First-principles data

According to DFT-r2SCAN, GaIn2AlN4 [I-4] has a single-crystal elastic constant C33 of 221.8 GPa, a single-crystal elastic constant C44 of 125.2 GPa, a ν_VRH of 0.287, a Vickers hardness HV from an empirical formula of 12.69 GPa, a polycrystalline P-wave velocity of 6.806 km s⁻¹ and a speed of sound (shear waves, polycrystal) of 3.717 km s⁻¹.

At the DFT-PBEsol level, LuAuSSe [#166] shows a single-crystal elastic constant C33 of 100.3 GPa, a single-crystal elastic constant C44 of 25.99 GPa, a ν_VRH of 0.413, a polycrystalline P-wave velocity of 3.123 km s⁻¹, a speed of sound (shear waves, polycrystal) of 1.200 km s⁻¹ and a Debye temperature from elastic constants of 145.4 K.

According to DFT-r2SCAN, Hf4CoAl [#97] has a single-crystal elastic constant C33 of 163.2 GPa, a single-crystal elastic constant C44 of 44.04 GPa, a ν_VRH of 0.372, a polycrystalline P-wave velocity of 3.861 km s⁻¹, a speed of sound (shear waves, polycrystal) of 1.741 km s⁻¹ and a Debye temperature from elastic constants of 219.9 K.

At the DFT-PBEsol level, Ba2Mg2P2O [#139] shows a single-crystal elastic constant C33 of 64.77 GPa, a single-crystal elastic constant C44 of 21.78 GPa, a ν_VRH of 0.206, a polycrystalline P-wave velocity of 4.562 km s⁻¹, a speed of sound (shear waves, polycrystal) of 2.776 km s⁻¹ and a Debye temperature from elastic constants of 326.7 K.

At the DFT-PBEsol level, Ca2CuAl3 [#166] shows a single-crystal elastic constant C33 of 130.4 GPa, a single-crystal elastic constant C44 of 42.74 GPa, a Drude plasma energy ħω_p averaged over directions of 5.155 eV, a basal-plane Drude plasma energy ħω_p of 5.291 eV, an intraband plasma frequency ωp (E ∥ c) of 4.872 eV and a mean ρ0 × λ over crystal directions of 12.03 10⁻¹⁶ Ω m².

At the PBEsol+D4+SOC level, Na2ThSb2 [#164] shows a single-crystal elastic constant C33 of 53.74 GPa, a single-crystal elastic constant C44 of 21.66 GPa, a ν_VRH of 0.280, a polycrystalline P-wave velocity of 3.421 km s⁻¹, a speed of sound (shear waves, polycrystal) of 1.891 km s⁻¹ and a Debye temperature from elastic constants of 201.4 K.

At the DFT-PBEsol level, InAlSe3 [#161] shows a single-crystal elastic constant C33 of 110.1 GPa, a single-crystal elastic constant C44 of 23.60 GPa, a ν_VRH of 0.322, a polycrystalline P-wave velocity of 4.423 km s⁻¹, a speed of sound (shear waves, polycrystal) of 2.266 km s⁻¹ and a Debye temperature from elastic constants of 267.0 K.

At the DFT-r2SCAN level, CaTlN [P4/nmm] shows a single-crystal elastic constant C33 of 111.8 GPa, a single-crystal elastic constant C44 of 43.27 GPa, a ν_VRH of 0.248, a polycrystalline P-wave velocity of 3.965 km s⁻¹, a speed of sound (shear waves, polycrystal) of 2.294 km s⁻¹ and a Debye temperature from elastic constants of 282.4 K.